DFT results

Task: estimate the r2SCAN result for a neutral missing barium atom (VBa) in rhombohedral CuBa [R-3m] (28-atom cell, Ba-rich).
Answer: ΔE_f 1.88 eV

Task: estimate the PBEsol result for P substituting for O (next to 4 Gd) in Gd2Zr2O7 [Fd-3m] (1 in 28).
Answer: average bond length at the dopant site (4 nearest neighbors) 2.653 Å and per-atom volume change ΔV/V_0 5.869 %

Task: estimate the SevenNet-0 (machine-learned potential) result for tetragonal PtNi2Zr5 [P-4m2].
Answer: heat of formation -0.30 eV per atom

Task: estimate the r2SCAN result for aluminum at the gallium position (AlGa) (next to 1 As and 3 Sb) in trigonal Ga3InAs3Sb [P3m1] (1 in 12).
Answer: substitution energy E_sub -0.12 eV

Task: estimate the r2SCAN+rVV10 result for barium at the potassium position (BaK) in cubic potassium iron(II) fluoride [Pm-3m] (1 in 8) (remark: doubtful: the cells may be in different spin or electronic states, so their differences needn't come from the stated change).
Answer: substitution energy E_sub -2.42 eV

Q: What does MS0 give for rhombohedral In4CuPt2(11-20) [R-3m] (10.7 Å film)?
A: The electron work function is 4.35 eV.

Task: estimate the r2SCAN+D3(BJ) result for tetragonal silver aluminate(110) [I-42d] (7.0 Å film) (remark: doubtful: it includes the strain energy of another functional's geometry).
Answer: γ_surf 1.73 J m⁻²

Task: estimate the HISS result for trigonal Sn2CaTe3(11-20) [P-3m1] (4.5 Å film).
Answer: calculated direct band gap 2.554 eV